First-principles data

lithium rhenium chloride (Li2ReCl6) (No. 162) (on the lattice of Li2ReBr6) was studied in LDA, where its elastic constant C33 equals 1.18 GPa, its elastic constant C44 equals 1.38 GPa and its Poisson's ratio (Hill average) equals 0.084.

Hf3Ta2C3N2 (I4/mmm) was studied in r2SCAN, where its elastic constant C33 equals 572.7 GPa, its elastic constant C44 equals 167.9 GPa, its Poisson's ratio (Hill average) equals 0.227, its longitudinal speed of sound in a polycrystal equals 6.302 km/s, its transverse speed of sound in a polycrystal equals 3.745 km/s and its elastic Debye temperature equals 545.5 K.